Relaxed structures from a DFT study of Ga on Hf's site near the interface of amorphous HfO2 on amorphous InGaZn4O7

They can include metastable forms and reference structures, such as a clean host or a free molecule. Learned potentials proposed many of the starting structures, and made any amorphous part.

A periodic cell (Ga12Hf39In11O157Zn44, charge +3), relaxed in r2SCAN:
263
Lattice="11 0 0 0 11 0 0 0 26.5684" pbc="T T T"
O 4.399 8.628 0.138
O 10.951 7.114 0.521
O 2.973 6.472 0.629
O 9.721 9.493 0.83
In 1.461 2.502 0.867
O 6.761 8.957 0.928
Zn 7.346 7.106 1.122
Zn 0.173 10.77 1.056
O 6.192 5.541 1.3
Zn 5.928 1.796 1.434
O 1.29 4.474 1.472
Zn 2.877 8.356 1.463
O 1.885 9.961 1.469
O 5.192 10.985 1.505
In 8.002 10.498 1.591
O 10.861 1.554 2.022
Zn 4.429 6.003 1.959
Zn 3.341 0.055 2.152
Zn 10.179 7.912 2.163
O 7.802 1.441 2.287
O 2.639 1.846 2.479
Zn 5.535 9.137 2.539
O 5.399 3.255 2.552
O 8.902 4.121 2.665
Zn 6.936 4.365 2.694
Ga 9.303 2.354 2.773
O 8.43 7.255 2.77
O 4.245 7.784 2.867
Zn 1.47 5.171 3.22
O 3.462 5.404 3.593
O 0.118 6.518 3.626
O 7.062 9.953 3.571
Zn 0.99 1.83 3.724
In 3.736 3.212 3.741
O 10.259 9.176 3.893
O 4.024 10.548 3.989
In 9.067 5.707 4.111
Zn 5.81 0.242 4.383
O 1.719 3.523 4.429
O 9.962 1.872 4.509
Zn 8.227 8.7 4.471
O 7.102 4.865 4.605
Ga 3.618 7.022 4.613
O 2.203 8.35 4.555
Zn 10.154 10.937 4.722
Ga 0.415 7.963 4.751
O 5.042 2.063 5.016
O 1.29 0.294 5.09
Ga 2.759 10.024 5.157
Zn 6.395 3.345 5.483
O 8.277 7.18 5.657
O 5.074 7.377 5.686
Zn 1.069 4.682 5.913
O 10.071 4.961 5.852
Zn 9.585 3.065 6.105
Zn 6.541 6.131 6.08
O 8.901 10.377 6.101
O 2.409 6.093 6.234
O 6.023 10.853 6.375
Ga 1.198 1.345 6.645
O 0.102 7.934 6.56
O 7.788 2.416 6.732
Zn 5.39 8.986 6.702
Zn 4.686 1.306 6.764
Ga 7.706 0.497 6.942
O 0.477 2.993 6.923
O 5.386 4.515 6.864
O 3.308 9.489 6.877
In 9.495 6.564 7.315
O 2.869 1.132 7.405
Zn 10.213 9.561 7.363
Zn 3.73 5.291 7.46
Zn 2.006 7.663 7.532
O 0.116 0.291 7.71
O 7.668 5.505 7.948
O 6.38 8.339 8.303
In 6.622 3.639 8.408
O 5.247 2.028 8.5
Ga 2.673 10.455 8.463
Zn 0.66 3.896 8.711
O 10.709 5.585 8.746
O 7.707 0.277 8.76
O 3.513 6.893 8.812
O 9.415 8.39 8.755
O 1.483 9.071 8.85
O 2.627 4.152 8.864
Zn 3.317 2.354 9.199
Ga 0.246 0.925 9.446
Zn 4.652 8.363 9.358
In 6.761 6.463 9.549
Zn 5.756 0.545 9.615
O 4.213 10.245 9.593
O 2.05 0.758 9.834
O 10.702 2.606 9.809
In 7.727 9.358 9.79
O 5.372 4.907 10.013
In 10.947 8.941 10.298
O 7.385 3.116 10.421
In 3.314 5.512 10.418
O 10.117 10.886 10.41
Zn 8.267 1.341 10.467
Ga 10.276 5.925 10.474
O 6.086 8.015 10.792
O 8.418 6.139 10.883
O 4.051 2.107 11.04
O 0.514 7.125 11.123
O 6.888 10.985 11.114
Zn 5.566 3.342 11.311
O 8.929 8.893 11.521
In 3.344 10.976 11.516
Zn 8.399 4.288 11.644
O 10.396 4.565 11.741
Zn 10.764 2.642 11.751
O 2.294 4.594 12.049
O 1.587 9.819 11.981
O 3.713 6.909 12.074
Zn 2.067 7.97 12.174
O 9.106 1.586 12.332
Zn 9.458 10.62 12.286
Zn 2.713 2.663 12.418
Ga 5.192 7.963 12.429
Zn 8.262 7.405 12.53
O 4.707 9.72 12.645
O 0.988 1.842 12.987
Zn 0.635 5.437 13.033
Zn 6.404 10.774 12.972
O 5.109 3.99 13.126
O 3.696 0.949 13.434
O 6.471 7.078 13.434
O 8.145 4.144 13.591
Zn 3.456 5.101 13.584
Zn 1.084 10.835 13.715
O 6.599 1.621 13.799
O 1.413 7.126 13.792
Ga 8.318 2.3 13.876
Zn 6.412 5.103 13.939
O 9.437 6.746 13.93
O 10.179 9.961 13.973
Zn 10.761 8.085 14.312
O 7.103 9.58 14.378
O 2.865 3.207 14.484
Hf 4.792 2.261 14.583
O 10.979 4.419 14.636
Zn 4.104 10.305 14.651
O 2.229 9.712 14.946
Hf 0.936 2.64 14.973
O 4.522 8.324 14.989
O 9.591 2.017 15.207
Hf 9.234 5.253 15.276
O 3.184 5.77 15.395
Hf 2.584 7.711 15.45
Hf 6.449 7.837 15.531
Hf 8.748 10.156 15.471
O 0.928 0.767 15.577
O 7.126 5.909 15.583
O 4.839 0.77 15.976
O 5.102 3.77 15.971
O 0.632 7.978 16.155
O 8.397 8.319 16.212
O 7.735 0.609 16.427
O 8.112 3.906 16.411
O 1.742 3.186 16.809
O 10.199 9.968 16.832
Hf 3.314 4.426 16.909
Hf 1.273 10.223 16.873
O 9.723 6.005 17.065
O 5.366 6.683 17.144
Hf 8.846 2.193 17.178
O 6.172 9.435 17.152
O 2.843 8.664 17.313
Hf 6.5 4.799 17.368
Hf 6.025 0.545 17.646
Hf 10.174 7.907 17.568
O 10.31 3.533 18.002
O 1.897 0.636 18.073
O 5.129 9.58 18.09
O 7.032 2.482 18.191
O 2.801 5.983 18.181
O 10.111 1.058 18.372
O 4.777 4.177 18.415
Hf 4.096 7.542 18.422
Hf 0.887 2.236 18.549
O 0.45 9.235 18.731
O 7.63 5.755 18.771
O 8.799 8.575 18.954
O 7.477 0.114 19.079
Hf 9.55 5.077 19.13
O 0.155 6.595 19.147
O 4.948 1.299 19.286
O 2.242 3.677 19.305
Hf 9.372 10.535 19.555
O 5.616 7.417 19.83
Hf 4.15 3.206 20.101
Hf 1.731 5.54 20.058
O 8.67 3.472 20.2
Hf 7.22 1.893 20.322
O 2.88 7.529 20.32
Hf 7.651 7.643 20.291
Hf 1.274 8.926 20.465
O 2.582 10.418 20.477
O 0.631 1.974 20.568
O 10.898 4.616 20.748
Ga 4.392 0.141 20.768
O 8.972 1.016 20.908
O 5.927 3.413 21.032
O 8.937 6.327 20.955
O 10.954 10.387 21.039
O 3.544 4.969 21.13
O 3.42 1.7 21.343
O 8.386 9.471 21.292
O 6.144 0.575 21.489
Hf 9.974 2.688 21.572
Hf 4.715 7.45 21.672
O 4.754 9.507 21.73
Hf 1.657 0.748 21.852
O 10.98 8.017 22.032
O 1.411 5.993 22.226
O 6.702 7.993 22.16
Hf 10.225 5.885 22.451
O 7.898 2.571 22.632
O 5.736 5.888 22.611
Hf 6.603 10.044 22.698
Hf 9.882 9.892 22.792
Hf 6.52 4.068 22.905
O 1.763 9.714 22.916
O 10.875 1.146 22.971
O 1.762 3.326 23.008
Hf 2.996 4.753 23.111
O 10.304 3.933 23.181
O 3.522 7.282 23.296
O 8.27 5.472 23.465
Hf 1.483 7.721 23.494
O 8.285 10.908 23.544
O 4.632 3.512 23.618
O 2.364 1.034 23.806
O 8.808 8.296 23.786
Hf 7.106 7.086 24.102
O 5.73 0.618 24.242
O 10.916 6.702 24.449
Hf 0.567 2.485 24.489
O 5.997 8.894 24.468
O 10.861 9.598 24.639
Hf 7.731 1.487 24.663
Hf 4.06 1.913 24.838
Zn 9.13 4.122 24.849
O 2.425 5.725 24.825
O 7.167 3.565 24.936
Hf 1.86 10.449 24.985
O 9.528 2.137 25.097
O 5.587 6.121 25.237
O 2.181 8.442 25.273
Hf 3.902 7.187 25.456
O 2.423 2.914 25.633
Hf 9.839 8.108 25.628
O 10.984 4.106 25.722
O 3.671 0.055 25.764
O 8.162 7.027 25.914
O 0.803 0.869 26.03
Hf 5.552 10.192 26.054
Zn 5.93 4.429 26.244
O 7.315 0.349 26.3
O 5.187 2.615 26.364
Hf 1.095 5.631 26.41

A periodic cell (Ga12Hf39In11O157Zn44, charge +1), relaxed in r2SCAN:
263
Lattice="11 0 0 0 11 0 0 0 26.5684" pbc="T T T"
O 4.364 8.646 0.212
O 10.972 7.143 0.495
O 2.957 6.518 0.655
In 1.444 2.496 0.842
O 9.737 9.514 0.767
O 6.77 8.99 0.904
Zn 0.216 10.754 1.024
Zn 7.354 7.126 1.067
O 6.184 5.57 1.287
Zn 5.904 1.829 1.419
O 5.164 0.014 1.529
O 1.296 4.472 1.462
Zn 2.851 8.361 1.509
In 8.013 10.531 1.513
O 1.843 9.94 1.651
O 10.856 1.556 1.997
Zn 4.43 6.023 1.953
Zn 10.18 7.931 2.125
Zn 3.328 0.061 2.193
O 7.81 1.455 2.237
O 2.62 1.863 2.472
Zn 5.561 9.14 2.508
O 5.402 3.264 2.581
Ga 9.302 2.365 2.743
O 8.904 4.13 2.654
Zn 6.928 4.392 2.675
O 8.441 7.261 2.742
O 4.277 7.793 2.9
Zn 1.471 5.166 3.214
O 3.449 5.417 3.599
O 0.115 6.505 3.623
O 7.075 9.977 3.552
Zn 0.983 1.829 3.71
In 3.733 3.215 3.732
O 10.26 9.169 3.873
O 4.009 10.569 4.029
In 9.058 5.712 4.098
Zn 5.808 0.234 4.374
O 1.714 3.517 4.441
Zn 8.215 8.67 4.397
O 9.953 1.874 4.484
O 7.104 4.88 4.611
Ga 3.64 7.037 4.596
O 2.197 8.332 4.572
Ga 0.403 7.952 4.739
Zn 10.135 10.933 4.683
O 5.034 2.053 5.022
O 1.266 0.288 5.093
Ga 2.735 10.016 5.16
Zn 6.366 3.362 5.449
O 8.289 7.196 5.645
O 5.05 7.359 5.734
O 10.056 4.952 5.849
Zn 1.05 4.668 5.923
Zn 9.56 3.06 6.079
Zn 6.543 6.136 6.084
O 8.916 10.409 6.098
O 2.376 6.069 6.278
O 6.019 10.841 6.382
Ga 1.178 1.332 6.649
O 0.09 7.927 6.552
O 7.77 2.417 6.728
Zn 5.377 8.983 6.721
Zn 4.671 1.298 6.756
Ga 7.7 0.501 6.928
O 0.442 2.972 6.937
O 5.354 4.483 6.869
O 3.293 9.475 6.876
In 9.478 6.553 7.309
Zn 10.199 9.553 7.34
O 2.853 1.12 7.405
Zn 3.718 5.283 7.472
Zn 1.997 7.642 7.527
O 0.125 0.268 7.733
O 7.635 5.51 7.953
O 6.36 8.326 8.329
In 6.59 3.628 8.397
O 5.233 2 8.505
Ga 2.666 10.433 8.453
O 7.721 0.261 8.747
Zn 0.633 3.852 8.731
O 9.405 8.372 8.729
O 10.653 5.525 8.754
O 1.481 9.043 8.846
O 2.598 4.122 8.884
O 3.496 6.863 8.852
Zn 3.316 2.336 9.203
Zn 4.636 8.33 9.401
Ga 0.25 0.891 9.47
Zn 5.78 0.504 9.575
In 6.743 6.421 9.591
O 4.223 10.231 9.557
O 2.058 0.734 9.839
In 7.707 9.317 9.772
O 10.737 2.565 9.899
O 5.342 4.868 10.021
In 10.929 8.887 10.276
Zn 8.266 1.358 10.435
O 7.366 3.108 10.408
In 3.283 5.459 10.443
O 10.118 10.833 10.408
Ga 10.265 5.854 10.495
O 6.056 7.959 10.827
O 8.412 6.074 10.904
O 4.031 2.111 11.055
O 0.517 7.07 11.089
O 6.915 10.975 11.098
Zn 5.561 3.34 11.352
O 8.901 8.809 11.487
In 3.366 10.977 11.486
Zn 8.397 4.227 11.675
O 10.405 4.51 11.782
Zn 10.794 2.584 11.866
O 1.62 9.758 11.889
O 2.261 4.558 12.107
O 3.702 6.844 12.104
Zn 2.063 7.906 12.131
Zn 9.293 10.591 12.205
O 9.08 1.594 12.32
Zn 2.74 2.632 12.483
Ga 5.161 7.938 12.495
O 4.682 9.705 12.535
Zn 8.246 7.339 12.559
Zn 6.296 10.814 12.933
Zn 0.565 5.453 13.094
O 0.99 1.739 13.174
O 5.123 4.004 13.156
O 3.784 0.939 13.446
O 6.458 7.023 13.463
Zn 1 10.75 13.506
O 8.169 4.106 13.608
Zn 3.49 5.14 13.585
O 6.57 1.627 13.818
O 1.347 7.192 13.787
O 10.16 9.989 13.835
Ga 8.308 2.275 13.92
O 9.531 6.64 13.88
Zn 6.436 5.049 14.075
Zn 10.672 8.139 14.31
O 7.086 9.614 14.254
O 2.931 3.173 14.463
Hf 4.836 2.273 14.703
O 10.984 4.266 14.689
Zn 4 10.342 14.665
O 4.403 8.355 14.785
O 2.025 9.941 14.984
Hf 1.129 2.689 15.126
O 9.425 1.537 15.208
Hf 9.269 5.225 15.345
Hf 8.666 10.383 15.3
O 3.121 5.856 15.371
Hf 2.527 7.776 15.415
Hf 6.413 7.866 15.532
O 7.269 5.924 15.654
O 5.189 3.856 15.978
O 8.393 8.387 16.021
O 4.703 0.765 16.072
O 0.579 8.056 16.169
O 8.233 3.728 16.261
O 7.467 0.555 16.439
O 1.122 1.189 16.502
O 10.159 10.069 16.569
O 1.881 3.548 16.846
O 5.303 6.622 17.01
O 5.818 9.156 17.011
Hf 1.187 10.186 16.958
Hf 3.471 4.782 17.088
O 9.817 6.04 17.111
O 2.818 8.804 17.228
Hf 8.703 2.004 17.302
Hf 6.64 4.735 17.414
Hf 9.906 8.059 17.376
Hf 5.827 0.145 17.695
O 10.343 3.525 18.121
Hf 4.453 8.036 18.228
O 10.196 1.044 18.329
O 2.947 6.26 18.327
Hf 0.931 2.308 18.398
O 7.313 2.988 18.397
O 4.908 4.288 18.482
O 0.113 9.346 18.633
O 2.012 0.263 18.659
O 7.707 5.873 18.751
O 8.558 8.692 18.776
O 7.609 0.466 18.871
O 4.804 9.956 19.044
O 5.139 1.567 19.128
Hf 9.573 5.119 19.22
O 2.334 3.741 19.275
O 0.303 6.865 19.41
Hf 9.37 10.577 19.545
O 5.618 7.432 19.821
O 2.254 10.479 19.891
Hf 4.208 3.189 20.06
Hf 1.893 5.625 20.092
Hf 7.645 7.703 20.278
Hf 0.977 8.645 20.314
O 0.71 1.987 20.444
Hf 7.241 2.035 20.365
O 8.693 3.663 20.424
Ga 4.496 0.041 20.499
O 2.764 7.672 20.55
O 10.991 4.667 20.719
O 9.022 1.106 20.868
O 8.99 6.417 20.93
O 10.952 10.356 21.008
O 3.431 1.493 21.114
O 5.895 3.458 21.103
O 8.542 9.415 21.132
O 3.601 5.043 21.155
O 6.184 0.504 21.307
Hf 10.132 2.723 21.5
Hf 4.668 7.534 21.639
Hf 1.641 0.659 21.746
O 4.532 9.59 21.838
O 10.927 8.014 22.035
O 6.657 8.202 22.14
O 1.415 6.007 22.275
Hf 10.236 5.894 22.459
O 7.758 2.518 22.645
O 5.826 5.998 22.563
O 1.837 9.739 22.727
Hf 9.787 9.889 22.728
Hf 6.298 10.201 22.808
O 10.938 1.198 22.869
O 1.816 3.381 22.983
Hf 6.56 4.139 22.956
Hf 3.037 4.822 23.129
O 10.316 3.927 23.154
O 3.547 7.22 23.301
O 8.293 5.522 23.445
Hf 1.523 7.787 23.406
O 8.169 10.878 23.454
O 4.658 3.574 23.647
O 2.388 1.057 23.704
O 8.815 8.31 23.749
Hf 7.09 7.148 24.03
O 5.65 0.625 24.201
Hf 0.587 2.522 24.425
O 10.969 6.734 24.426
O 5.856 8.869 24.529
O 10.917 9.588 24.515
Hf 7.779 1.536 24.601
Hf 4.047 1.972 24.848
Zn 9.158 4.162 24.874
O 2.491 5.715 24.893
Hf 1.877 10.501 24.874
O 9.576 2.068 25.011
O 7.221 3.596 24.956
O 5.602 6.134 25.201
O 2.25 8.508 25.175
Hf 3.933 7.23 25.46
O 2.384 2.918 25.608
Hf 9.865 8.122 25.572
O 10.981 4.119 25.706
O 3.633 0.088 25.759
O 8.186 7.067 25.863
O 0.832 0.842 25.998
Hf 5.503 10.207 26.116
O 7.267 0.379 26.241
Zn 5.935 4.44 26.229
O 5.135 2.635 26.357
Hf 1.111 5.643 26.402

A periodic cell (Ga12Hf39In11O157Zn44, charge +1), relaxed in r2SCAN:
263
Lattice="11 0 0 0 11 0 0 0 26.5684" pbc="T T T"
O 4.407 8.617 0.13
O 10.945 7.115 0.538
O 2.968 6.473 0.646
In 1.469 2.512 0.845
O 6.787 8.977 0.903
O 9.723 9.498 0.856
Zn 0.165 10.784 1.044
Zn 7.347 7.116 1.106
O 6.184 5.554 1.283
Zn 5.9 1.807 1.417
Zn 2.88 8.37 1.446
O 1.886 9.973 1.433
O 1.293 4.476 1.482
O 5.179 10.988 1.508
In 7.999 10.523 1.574
O 10.86 1.569 2.015
Zn 4.438 6.006 1.961
Zn 3.336 0.064 2.148
Zn 10.174 7.928 2.172
O 7.8 1.454 2.294
O 2.628 1.859 2.473
O 5.386 3.265 2.548
Zn 5.55 9.15 2.497
O 8.905 4.13 2.665
Zn 6.928 4.371 2.677
Ga 9.303 2.365 2.767
O 8.43 7.259 2.774
O 4.255 7.803 2.86
Zn 1.477 5.181 3.227
O 3.459 5.427 3.606
O 0.119 6.518 3.642
O 7.062 9.963 3.569
Zn 0.989 1.843 3.713
In 3.741 3.218 3.732
O 10.267 9.182 3.902
O 4.006 10.58 3.998
In 9.054 5.71 4.114
Zn 5.805 0.244 4.372
O 1.727 3.528 4.44
Zn 8.215 8.683 4.433
O 9.964 1.883 4.505
O 7.094 4.888 4.604
Ga 3.638 7.058 4.587
O 2.202 8.359 4.562
Zn 10.144 10.946 4.716
Ga 0.413 7.964 4.761
O 5.046 2.068 5.018
O 1.284 0.304 5.086
Ga 2.752 10.037 5.16
Zn 6.381 3.371 5.467
O 8.286 7.201 5.665
O 5.062 7.392 5.702
Zn 1.06 4.691 5.917
O 10.061 4.966 5.859
Zn 9.575 3.072 6.098
Zn 6.539 6.151 6.08
O 8.912 10.411 6.115
O 2.386 6.096 6.266
O 6.025 10.856 6.377
Ga 1.2 1.356 6.637
O 0.101 7.945 6.569
O 7.781 2.432 6.733
Zn 5.386 8.996 6.727
Zn 4.688 1.313 6.756
Ga 7.702 0.516 6.943
O 0.468 2.997 6.923
O 5.372 4.515 6.871
O 3.31 9.503 6.877
In 9.484 6.578 7.32
O 2.87 1.144 7.399
Zn 10.208 9.571 7.365
Zn 3.724 5.301 7.463
Zn 2.001 7.661 7.54
O 0.143 0.287 7.711
O 7.655 5.526 7.967
O 6.37 8.353 8.337
In 6.606 3.656 8.407
O 5.252 2.026 8.493
Ga 2.674 10.463 8.456
Zn 0.656 3.9 8.709
O 10.701 5.587 8.745
O 7.715 0.285 8.761
O 3.512 6.897 8.836
O 9.421 8.396 8.756
O 1.495 9.073 8.848
O 2.621 4.151 8.871
Zn 3.332 2.362 9.195
Ga 0.257 0.933 9.442
Zn 4.649 8.36 9.414
Zn 5.755 0.551 9.615
In 6.757 6.463 9.588
O 4.215 10.251 9.586
O 2.06 0.771 9.833
O 10.692 2.607 9.798
In 7.726 9.354 9.796
O 5.362 4.905 10.027
In 10.97 8.938 10.306
Zn 8.248 1.365 10.447
O 7.38 3.138 10.412
In 3.304 5.508 10.432
O 10.136 10.875 10.39
Ga 10.283 5.925 10.478
O 6.061 7.994 10.838
O 8.432 6.142 10.895
O 4.085 2.11 11.028
O 0.535 7.118 11.112
O 6.891 10.981 11.106
Zn 5.579 3.364 11.349
O 8.926 8.884 11.514
In 3.354 10.968 11.505
Zn 10.757 2.642 11.747
Zn 8.402 4.293 11.655
O 10.406 4.563 11.74
O 1.613 9.784 11.941
O 2.284 4.586 12.054
O 3.727 6.868 12.116
Zn 2.081 7.941 12.197
Zn 9.445 10.643 12.235
O 9.083 1.607 12.295
Zn 2.725 2.656 12.374
Ga 5.202 7.925 12.527
Zn 8.293 7.404 12.568
O 4.713 9.699 12.625
O 0.998 1.826 12.944
Zn 6.398 10.754 12.961
Zn 0.585 5.428 13.078
O 5.143 4.003 13.168
O 3.686 0.926 13.413
O 6.537 7.058 13.468
O 8.159 4.132 13.583
Zn 3.48 5.115 13.573
Zn 1.093 10.83 13.677
O 6.566 1.612 13.765
O 1.413 7.094 13.804
Ga 8.29 2.292 13.875
O 9.515 6.704 13.929
O 10.222 9.951 13.865
Zn 6.454 5.113 14
Zn 10.785 8.106 14.333
O 2.909 3.182 14.41
O 7.099 9.599 14.387
Hf 4.796 2.218 14.604
Zn 4.079 10.227 14.58
O 10.912 4.299 14.652
Hf 1.059 2.647 14.944
O 4.518 8.208 14.87
O 2.205 9.656 14.905
O 9.414 1.614 15.178
Hf 9.247 5.271 15.347
Hf 8.785 10.303 15.347
O 3.13 5.715 15.399
O 1.023 0.792 15.537
Hf 2.583 7.672 15.475
Hf 6.445 7.87 15.643
O 7.198 5.926 15.661
O 4.821 0.629 15.911
O 5.095 3.696 16.021
O 8.15 3.778 16.242
O 0.655 7.915 16.191
O 8.421 8.39 16.178
O 7.61 0.508 16.469
O 10.267 9.984 16.614
O 1.767 3.25 16.79
Hf 1.321 10.259 16.863
Hf 3.362 4.489 17.006
O 9.762 6.034 17.146
O 5.281 6.481 17.095
Hf 8.749 2.106 17.229
O 2.905 8.755 17.302
O 5.744 9.072 17.294
Hf 6.557 4.674 17.402
Hf 5.947 0.04 17.512
Hf 10.096 8.027 17.482
O 1.897 0.694 18.058
O 10.218 3.519 18.062
O 2.858 6.08 18.194
O 10.147 1.03 18.286
Hf 4.253 7.64 18.308
O 7.224 2.841 18.351
Hf 0.877 2.284 18.516
O 4.816 4.174 18.49
O 0.308 9.404 18.661
O 7.611 5.779 18.762
O 5.034 1.506 18.902
O 8.749 8.67 18.914
O 7.51 0.284 18.973
O 4.538 0.105 19.055
O 2.252 3.743 19.248
Hf 9.499 5.097 19.191
O 0.304 6.861 19.313
Hf 9.383 10.594 19.556
O 5.626 7.631 19.82
Hf 4.108 3.231 20.139
Hf 1.79 5.615 20.058
Hf 7.222 1.944 20.338
Hf 7.661 7.747 20.312
Hf 1.112 8.754 20.343
O 8.644 3.621 20.389
O 2.9 7.532 20.353
O 0.645 1.973 20.531
O 2.455 10.241 20.556
O 10.93 4.668 20.716
O 8.999 1.1 20.852
O 8.977 6.422 20.906
Ga 4.269 10.916 20.9
O 10.921 10.334 21.04
O 5.876 3.378 21.063
O 3.545 4.963 21.149
O 3.407 1.582 21.186
O 6.082 0.493 21.339
O 8.378 9.528 21.274
Hf 10.03 2.726 21.569
Hf 4.689 7.446 21.677
Hf 1.605 0.658 21.817
O 4.65 9.467 21.99
O 10.958 8.004 22.055
O 1.42 5.999 22.243
O 6.695 8.044 22.162
Hf 10.206 5.909 22.447
O 7.821 2.513 22.63
O 5.742 5.901 22.551
Hf 6.582 10.104 22.723
Hf 9.896 9.884 22.836
O 10.861 1.144 22.933
Hf 6.546 4.083 22.923
O 1.761 3.316 22.971
O 1.668 9.723 23.013
Hf 2.981 4.741 23.138
O 10.303 3.952 23.181
O 3.526 7.25 23.32
O 8.27 5.511 23.389
Hf 1.495 7.719 23.495
O 8.289 10.912 23.541
O 4.634 3.517 23.607
O 2.355 1.015 23.77
O 8.831 8.29 23.777
Hf 7.111 7.098 24.081
O 5.741 0.601 24.187
Hf 0.569 2.471 24.47
O 10.926 6.71 24.461
O 6.045 8.9 24.495
Hf 7.757 1.53 24.652
O 10.807 9.647 24.716
Hf 4.07 1.908 24.828
O 7.205 3.61 24.923
Zn 9.16 4.15 24.881
O 2.426 5.704 24.853
Hf 1.862 10.444 25.009
O 9.556 2.104 25.068
O 5.584 6.112 25.194
O 2.167 8.423 25.288
Hf 3.906 7.172 25.468
O 2.422 2.911 25.597
Hf 9.835 8.105 25.642
O 3.688 0.045 25.739
O 0.001 4.1 25.73
O 8.173 7.001 25.893
O 0.818 0.887 26.036
Hf 5.57 10.188 26.059
Zn 5.931 4.416 26.233
O 7.299 0.388 26.294
O 5.163 2.599 26.331
Hf 1.092 5.637 26.421
